Simulation summary

## BiYCaSrO<sub>6</sub> in P-1, no. 2, gap: HSE06
the Bethe-Salpeter equation (on r2SCAN's bands, from HSE06's gap) results
first bright exciton energy (based on the HSE06 gap): 3.45 eV

## SnZr<sub>2</sub>O<sub>6</sub> in P-31m, no. 162, gap: HSE06
the Bethe-Salpeter equation (on r2SCAN's bands, from HSE06's gap) results
first bright exciton energy (based on the HSE06 gap): 4.40 eV

## ThO2 in Fm-3m, gap: HSE06
the Bethe-Salpeter equation (on r2SCAN's bands, from HSE06's gap) results
first bright exciton energy (based on the HSE06 gap): 5.77 eV

## benitoite-type TiBaSi<sub>3</sub>O<sub>9</sub>, gap: HSE06
the Bethe-Salpeter equation (on r2SCAN's bands, from HSE06's gap) results
first bright exciton energy (based on the HSE06 gap): 3.43 eV

## YScB<sub>2</sub>O<sub>6</sub> in R-3, no. 148, gap: HSE06
the Bethe-Salpeter equation (on r2SCAN's bands, from HSE06's gap) results
first bright exciton energy (based on the HSE06 gap): 5.41 eV